{"formula": "TiMoBi", "sg": "Cmcm", "xc": "r2SCAN+rVV10", "partial DOS of Ti 3d states at E_F per eV and Ti atom": 1.68, "partial DOS of Mo 4d states at E_F per eV and Mo atom": 0.55, "partial DOS of Bi 6s states at E_F per eV and Bi atom": 0.031, "partial DOS of Bi 6p states at E_F per eV and Bi atom": 0.34}